Simulation summary

crystal; space group; functional; volume [Å³/atom]
monoclinic LiLa2O2(AsO4); C2, monoclinic; r²SCAN; 14